Simulation summary

formula; case; method; remark; result
a-In-Ga-O (cation ratio In:Ga = 1:1); "Ga atom (bonded to 4 O; 3.95 Å from the defect) at an O vacancy (charge +2; the missing O was bonded to 1 In and 2 Ga; nearest metals Ga at 1.8 Å, In at 1.9 Å, Ga at 2.9 Å, Ga at 3.2 Å and In at 3.7 Å)"; r2SCAN; "such values missed their lab check; a learned potential made the glass"; "quadrupole coupling C_Q of ⁷¹Ga -11.6 MHz; field-gradient asymmetry η 0.30"
a-In-Ga-O (cation ratio In:Ga = 1:5); Ga atom (bonded to 5 O at 1.83 to 2.28 Å), quenched structure 4, no defects; r2SCAN with semicore states; "such values missed their lab check; a learned potential made the glass"; quadrupole coupling C_Q of ⁷¹Ga -17.8 MHz